Computed values

rhombohedral FePtPdNi [R3m, #160], (11-20) surface plane, 5.3 Å thick by DFT (r2SCAN) -> density of states within about 0.2 eV of the Fermi level 0.776 states/eV per atom, spin polarisation near the Fermi level -66.56 %, largest spin moment on one atom 3.351 μB
Sr3Mn2O7 [I4/mmm] by DFT-PBEsol (remark: not the ground state) -> density of states within about 0.4 eV of the Fermi level 0.310 states/eV per atom, spin polarisation near the Fermi level 89.86 %, largest spin moment on one atom 2.423 μB
tetragonal Co₂HfSi₂ [I4/mmm, #139], In substitutional on Hf, dopant: In, 11.1% by DFT (r2SCAN) -> lattice constant a 3.716 Å, lattice constant c 9.525 Å, mean distance from the doped site to its 16 nearest neighbours 2.951 Å, change in volume per atom 0.656 %
Sr2AuBi [Fm-3m], (110) surface, 8.3 Å film by HSE12s (remark: doubtful: the gap is so narrow that the bands may be crossed or inverted) -> calculated smallest direct gap 0.219 eV
tetragonal Co₈PdS₈ [I4/mmm, #139], Sn substitutional on Co, sublattice concentration 1/16 by DFT (r2SCAN) -> substitution energy 3.24 eV
tetragonal WIr₂Ga [P4/mmm, #123], (110) surface plane, 10.0 Å thick by MS-PBEl (remark: doubtful: it includes the strain energy of another functional's geometry) -> surface energy 2.75 J/m2
tetragonal MnAu₂Ag [I-4m2, #119] by PBEsol+SOC -> density of states within about 0.2 eV of the Fermi level 0.379 states/eV per atom, largest spin moment on one atom 4.004 μB, largest orbital moment on one atom, in size 0.034 μB
Ga5N2PAs2 [R3m], (11-20) surface, 5.5 Å film by PET-OMat-S (machine-learned potential) (remark: doubtful: the cell's symmetry or starting geometry may have kept it from a lower structure) -> surface energy 0.45 J/m2
HfTa2Si2 [P4/mbm], neutral Hf vacancy, 30-atom cell, from the pure elements by SevenNet-0 (machine-learned potential) -> formation energy 3.14 eV
hexagonal Y₅Ge₃ [P6₃/mcm, #193], Al substitutional on Ge, sublattice concentration 1/12 by DFT (LDA) (remark: doubtful: it includes the strain energy of another functional's geometry) -> substitution energy 1.62 eV
tetragonal In₂AlPAs₂ [I-4m2, #119] by DFT-PBEsol -> lowest optical phonon at the zone centre (negative if imaginary) 56.97 cm⁻¹
rhombohedral ScZrP₂ [R-3m, #166], (11-20) surface plane, 3.7 Å thick by r2SCAN+SOC (remark: doubtful) -> density of states within about 0.2 eV of the Fermi level 0.491 states/eV per atom